Calculated properties

Crystal & System & Functional & Remark & Core-level Mg 2p binding-energy shift (relative to the perfect crystal) [eV] \\
\hline
B1 MgO & vacancy on the O sublattice paired with a vacancy on the O sublattice, charge 0, atom: Mg with 4 O at 2.10 to 2.12 Å, 2.1 Å from the defect & HSE06 ΔSCF on r2SCAN geometries & such values missed their lab check, which had only other elements; the frozen core may make Mg's shifts 10 to 20% too large & -0.65 \\